{"formula": "O-site F dopant in a-InGaZnO₄ (270 K/ps quench)", "case": "at an O site originally bonded to Ga at 1.88 Å, Ga at 1.91 Å, Zn at 2.09 Å, In at 2.28 Å", "xc": "DD-PBE0", "remark": "a learned potential made the glass; not checked against measurements; one site in one model; may include the glass's own relaxation; the ion has left its site, so it's more like an interstitial near a neutral vacancy; includes a lasting rearrangement of the glass", "(+/-) defect level below the bottom of the conduction band [eV]": -0.22}